Calculated properties

## GeSi3C4 [P3m1]
PBEsol results
incompressibility: 214 GPa

## TiSi2TaC4 [P3m1]
PET-OMAD-S (machine-learned potential) results
incompressibility: 190 GPa